We ran r2SCAN meta-GGA on a neutral Zn-on-Mg antisite (ZnMg) (next to 4 S) in monoclinic Mg3Zn3S5Se [Cm, No. 8] (36-atom supercell, referenced to the pure elements) and found that its formation energy is 1.38 eV.
We ran DFT (PBEsol) on Pb on the Bi site (PbBi) in rhombohedral RbK2BiI6 [R3, No. 146] (site fraction 1/4) and found that its M_tot per cell is 1 Bohr magnetons and its largest atomic spin magnetic moment is 0.124 Bohr magnetons.
When Mn10B4GaGe [I422] is calculated with SCAN+rVV10 (remark: doubtful: it includes the strain energy of another functional's geometry), the ΔH_f is -0.28 eV per atom.
We ran r2SCAN-L on Bi substituting for Sn (site 3 of 3) in Sn3Ge5Se3Te5 [Pm] (1 in 6) and found that its theoretical HOMO-LUMO gap is 0.000 eV.
When the tetragonal YAuCuSi2 (100) surface [I-4m2, No. 119] (thickness t = 6.1 Å) is calculated with DFT (PBEsol), the surface energy per unit area is 1.60 J/m².
We ran PBEsol+DMFT on the (001) surface of CrCo [Pmma] (12.9 Å film) and found that its maximum long-time d-shell magnetic moment in the paramagnetic phase is 1.442 Bohr magnetons, its largest instantaneous d-shell magnetic moment is 2.585 Bohr magnetons and its mass enhancement m*/m is 1.783.
We ran WC on tetragonal CsAgF3 [I4/mcm, No. 140] and found that its theoretical bandgap is 0.00 eV.
We ran DFT-LDA on Ge on the S site (GeS) in 2H-niobium(IV) sulfide (with 6.25% germanium) and found that its density of electronic states g(E) within roughly 0.4 eV on either side of the Fermi level is 0.521 states/eV per atom.
We ran r2SCAN meta-GGA on O substituting for Cl in RbRuCl6 [R-3m] (1 in 24) and found that its M_tot per cell is 3 Bohr magnetons and its largest atomic spin magnetic moment is 1.887 Bohr magnetons.
When trigonal MgHgTe2 [P3m1, No. 156] is calculated with HSE06 hybrid DFT (remark: doubtful: two programs disagree under PBEsol), the theoretical bandgap is 1.00 eV.
We ran DFT (PBEsol) on a (10-11) film of Ti2Ta (approximately 9 Å thick) and found that its vacuum work function is 4.55 eV.
When N on the C site (NC) in monoclinic Ti3TaC [C2/m, No. 12] (site fraction 1/6) is calculated with r2SCAN meta-GGA, the a-axis length is 9.680 Å, the unit-cell parameter b is 4.228 Å, the unit cell dimension c is 8.163 Å, the average distance from the dopant site to its 6 nearest neighbors is 2.079 Å and the per-atom volume change ΔV/V_0 is -0.486 %.
We ran vdW-DF3-opt1 on Sn on the Ge site (SnGe) (next to 2 Ge, 2 Ni and 4 Pd) in monoclinic Pd3NiGe4 [Pm, No. 6] (site fraction 1/16) and found that its density of electronic states g(E) within roughly 0.4 eV on either side of the Fermi level is 0.309 states/eV per atom.
We ran HSE06 hybrid DFT on a sheet of MgBi2Te4 and found that its theoretical largest gap near E_F is 1.585 eV and its theoretical HOMO-LUMO gap is 1.585 eV.
When monoclinic Mg4FePt5Pd4 [C2/m, No. 12] (near configuration) is calculated with HISS, the density of electronic states g(E) within roughly 0.4 eV on either side of the Fermi level is 0.286 states/eV per atom, the spin polarisation near the Fermi level is -4.71 %, the M_tot per cell is 8.031 Bohr magnetons and the largest atomic spin magnetic moment is 3.593 Bohr magnetons.
When Hg substituting for Al in MgAl2O4 spinel [Fd-3m] (1 in 16) is calculated with HSE06 hybrid DFT (remark: doubtful: it includes the strain energy of another functional's geometry), the substitution energy is 10.56 eV.
We ran HSE06 hybrid DFT on the rhombohedral Cd3HgS2Se2 (11-20) surface [R3m, No. 160] (thickness t = 8.4 Å) and found that its conduction band minimum below the vacuum level is 4.19 eV.
We ran DFT-LDA on Zr on the Ca site (ZrCa) in cubic CaCu4In [F-43m, No. 216] (site fraction 1/4) (remark: doubtful: it includes the strain energy of another functional's geometry) and found that its substitution energy is -0.31 eV.
When Se on the Cl site (SeCl) (next to 6 Cs) in orthorhombic Cs3Ag2Cl3Br2 [Fmmm, No. 69] (site fraction 1/9) is calculated with r2SCAN meta-GGA, the M_tot per cell is 1 Bohr magnetons.
We ran DFT (PBEsol) on monoclinic LaPd [P2_1/m, No. 11] (remark: doubtful: it relaxed to a cell whose proportions differ from the given one's by over 8%) and found that its V/N is 24.5 Å³ per atom.
When cubic TaRu2Fe [Fm-3m, No. 225] is calculated with OFR2, the density of electronic states g(E) within roughly 0.2 eV on either side of the Fermi level is 0.477 states/eV per atom, the ⟨v_F⟩ is 3.755 10⁵ m/s, the spin polarisation near the Fermi level is -30.85 % and the largest atomic spin magnetic moment is 3.230 Bohr magnetons.
When Lu substituting for Sc in delafossite ScCuO2 [R-3m] (1 in 7) is calculated with r2SCAN meta-GGA, the substitution energy is 0.20 eV.
We ran DFT (PBEsol) on monoclinic Mn2NiPtS4O16 [C2/m, No. 12] and found that its mean interatomic distance between nickel and its 6 nearest neighbouring atoms is 2.067 Å and its mean interatomic distance between platinum and its 6 nearest neighbouring atoms is 2.192 Å.
We ran rev-vdW-DF2 on the hexagonal KSrSb (11-20) surface [P6_3/mmc, No. 194] (thickness t = 11.5 Å) and found that its conduction band minimum below the vacuum level is 2.96 eV.